We ran HISS on Ga vacancy point defect near the junction of GaN(0001) and Al<sub>0.25</sub>Ga<sub>0.75</sub>N lattice-coherent with it in the plane (GaN/Al<sub>0.25</sub>Ga<sub>0.75</sub>N, Ga-polar (0001) GaN at interface 1, 3.6 Å into GaN, 4×N coordination, E<sub>F</sub> at VBM of GaN, against α-Ga) (remark: one site in one model; the defect moves or rebonds away from this site; includes a wider rearrangement of the stack; a hybrid's energy for a metal is a doubtful reference; not checked against measurements) and found that its ΔE<sub>f</sub>, charge state +4 is 4.45 eV. When the band of the bend of OH bonded to Ga and In (one mode per cell) at the reacting site after the step O-H* + O-SiMe2(NMe2)* → (O)2SiMe2* + HNMe2 (earlier: SiMe2(NMe2)2 binds at O-H and loses NMe2 as HNMe2) on amorphous InGaZnO<sub>4</sub> slab bearing 6.9 OH per square nanometer of surface (slab model with a cell area of 1.2 nm²) is calculated with rev-vdW-DF2 (remark: not checked against measurements; one small patch, and a learned potential made the glass; the product may have lower forms), the IR intensity per cell with the field normal to the surface is 0.8 km/mol. We ran rev-vdW-DF2 on splitting of CHCHCHCCH* into CHCCH* + C<sub>2</sub>H<sub>2</sub>* on the mixed cobalt/silicon-terminated CoSi<sub>2</sub>(110) surface and found that its d(C–C) at the saddle point for the bond being cleaved is 2.19 Å, its magnitude of the imaginary frequency at the transition state in the rigid-slab approximation is 402 cm⁻¹, its Bader charge on the adsorbate in the transition state (net) is -3.40 e and its ΔZPE‡ (forward) is -0.11 eV. We ran ωB97M-V/SMD//B3LYP-D4 on aqueous-phase Si–N bond cleavage by H2O in the silicon nitride model cluster Si(OH)<sub>3</sub>-NHSiH<sub>3</sub> (no further explicit solvent waters, etchant at 1 M, direct pathway, no adduct) (remark: this method missed its lab check) and found that its electronic complexation energy (reactant complex minus separated reactants) is -18.5 kJ mol⁻¹, its electronic energy of the transition state relative to the separated reactants (Si-O forms and Si-N breaks) is 89.8 kJ/mol and its electronic energy of the post-reaction complex with respect to the separated reactants is -49.7 kJ mol⁻¹. We ran r2SCAN+rVV10 on the non-polar Pbcn phase of HfO<sub>2</sub> with 6.25% of the cations replaced by Si and 6.25% by Sn (relaxed lattice parameters and positions (zero stress), one Hf<sub>28</sub>Si<sub>2</sub>Sn<sub>2</sub>O<sub>64</sub> SQS, no configurational averaging) and found that its average AIM (Bader) charge of Si is 3.31 e, its average AIM (Bader) charge of Hf is 2.74 e, its average AIM (Bader) charge of Sn is 2.62 e and its average AIM (Bader) charge of O is -1.38 e. When polar Pca2₁ Hf<sub>0.5</sub>Zr<sub>0.5</sub>O<sub>2</sub> with cation-site fractions of 6.25% La and 6.25% Ta (film orientation (001), biaxial strain 0%, one Hf<sub>14</sub>Zr<sub>14</sub>La<sub>2</sub>Ta<sub>2</sub>O<sub>64</sub> SQS, switching path: uniform, via tetragonal) is calculated with r2SCAN+rVV10, the cell volume per cation at the saddle point is 34.15 Å³ and the computed band gap (at the transition state) is 4.33 eV. We ran LC-ωPBE-D3(BJ)/SMD//B3LYP-D4 on the aqueous SiF<sub>3</sub>-OSiH<sub>3</sub> + HF<sub>2</sub>⁻ reaction (Si–O cleavage, SiO<sub>2</sub> cluster model) (4 additional explicit water molecules, 1 M etchant, associative mechanism) (remark: this method missed its lab check) and found that its activation free energy at 25 °C (largest rise from the reactants or any earlier minimum, on or off the pathway) is 31.3 kJ mol⁻¹ and its log₁₀(k<sub>TST</sub>/s⁻¹) per bond (25 °C, [etchant] = 1 M) is 7.3. When gaseous ScCl2(NMe2)⁻ (doublet, anion of: dichloro(dimethylamido)scandium) is calculated with ωB97X-D3(BJ), the Hirshfeld charge on Sc is 0.22 e, the charge on each chlorine atom by Hirshfeld partitioning is -0.41 e, the NMe₂ fragment Hirshfeld charge is -0.40 e, the net Hirshfeld spin population at the Sc site is 0.93, the Hirshfeld N<sub>α</sub> − N<sub>β</sub> for each Cl atom is 0.02 and the dimethylamido ligand spin population from Hirshfeld analysis is 0.03.